Computed values

Crystal  Space group  System  Theory  Remark  Ionization potential (IP) [eV]  experiment
diamond-cubic Ge  Fd-3m  (001) surface, 14.4 Å film, hydrogen-capped  PBEsol  -  4.6  -
rhombohedral Al₄PAs₂Sb(112̄0) surface  R3m  film thickness 8.2 Å  PBE  -  5.2  -
orthorhombic RhCuF₈(100) surface  Imm2  film thickness 6.2 Å  r2SCAN+rVV10  -  9.0  -
monoclinic Ga₃Se₂S  Cm  free-standing 2D crystal, N = 2 layers  vdW-DF-C09  doubtful  5.7  -
monoclinic hafnium trisulfide  P2₁/m  free-standing 2D crystal, N = 2 layers  optB86b-vdW  -  6.0  -
InAlSb2  R3m  (11-20) surface, 4.5 Å film  revTPSS  -  5.0  -
trigonal lanthanum yttrium oxide(112̄0) surface  P3m1  film thickness 3.8 Å  PBEsol  -  4.4  -
hexagonal barium chloride(101̄0) surface  P6̄2m  film thickness 20.7 Å  PBE0@PBE  -  8.2  -
monoclinic Hf₂S₃Se  Cm  free-standing 2D crystal, N = 2 layers  rVV10  -  6.1  -
anatase titanium dioxide(110) surface  I4₁/amd  film thickness 6.7 Å  PBE+U  -  6.5  TiO2 (anatase, I41/amd): ionisation energy = 7.3 eV (valence band maximum relative to vacuum)
HgCdSe₂  -  (112̄0)-oriented film, thickness ≈ 9 Å  HSE03  -  6.1  -
Zn₂PI  -  free-standing 2D crystal  PBE  doubtful  3.8  -
hexagonal Ba₂Li₂CS(112̄0) surface  P6̄m2  film thickness 8.3 Å  PBE0@PBE  -  2.9  -
indium phosphide  -  (110)-oriented film, ~13 Å thick, outermost P replaced by As  PBE  -  5.0  -
WMoTe4  Pmma  sheet, 1 layer  LDA  -  5.0  -
tetragonal Mg₂CdO₃(110) surface  I4/mmm  film thickness 6.7 Å  PBE0@PBE  -  6.1  -
monoclinic lithium tellurite  C2/c  free-standing 2D crystal, N = 2 layers  PBE+D3  -  5.4  -
trigonal lead bromide  P3m1  free-standing 2D crystal, N = 4 layers  HSE06@PBE  doubtful  7.3  -
trigonal Ga₃AlAs₄(112̄0) surface  P3m1  film thickness 6.0 Å  LDA  -  5.5  -
rhombohedral Li₂TaNbO₆(112̄0) surface  R3̄  film thickness 10.4 Å  HSE06@PBE  doubtful: the cells may differ in a second way, such as a distortion that only some of them made, so their differences needn't come from the stated change  8.0  -
Mo₃SSe₃Te₂  -  point defect V_Mo[0] (next to 2 S, 2 Se and 2 Te) in a sheet, supercell size: 27 atoms  HSE06@PBE  doubtful: the step to a band edge, which was taken from another method's bands, may not hold here  5.1  -
rhombohedral WSSe  R3m  free-standing 2D crystal, N = 2 layers  LDA  doubtful  4.7  -
PbSn4Se5  I4/mmm  (100) surface, 4.2 Å film  r2SCAN  -  4.9  -
epsilon-indium sulfide(101̄1) surface  -  film thickness 11.0 Å  PBE  -  6.4  -
2H-molybdenum ditelluride  -  free-standing 2D crystal, N = 2 layers  rev-vdW-DF2  -  5.1  MoTe2 (P63/mmc): ionisation energy = 4.9 eV ((0001) face, photoemission)
MgZn2O3  Cmc21  (110) surface, 9.7 Å film  PBEsol  -  5.7  -
theta-alumina(110) surface  -  film thickness 8.6 Å  HSE06@PBE  -  7.8  -
monoclinic In₄Te₂SeS  Cm  free-standing 2D crystal, 1-layer slab  r2SCAN+D3(BJ)  doubtful  5.4  -
monoclinic GeSiO₄(001) surface  P2₁  film thickness 7.1 Å  HSE06@PBE  -  9.5  -
rhombohedral Bi  R-3m  (11-20) surface, 6.9 Å film  LDA  -  4.5  -
orthorhombic HZO(100) surface  Pmmn  film thickness 3.6 Å  PBEsol  -  6.1  -
monoclinic Zr₂SSe₃  Cm  free-standing 2D crystal, 1-layer slab  PBE0@PBE  -  6.6  -